Simulation summary

- lanthanum titanium trioxide (space group R-3c, rhombohedral): r²SCAN+U shifted to the HSE06 gap calculated E_onset − Eg 0.52 eV, lowest photon energy with direct absorption coefficient α_dir ≥ 10 μm⁻¹ 2.47 eV, direct absorption coefficient at 589 nm 0.00 per μm, theoretical maximum power conversion efficiency of a 0.5 μm thick solar cell from direct absorption 9.6 %
- CuNpCl5 (space group C2/c, monoclinic): r²SCAN+rVV10 shifted to the HSE06 gap calculated E_onset − Eg 0.05 eV, lowest photon energy with direct absorption coefficient α_dir ≥ 10 μm⁻¹ 2.00 eV, direct absorption coefficient at 589 nm 23 per μm, theoretical maximum power conversion efficiency of a 0.5 μm thick solar cell from direct absorption 24.8 %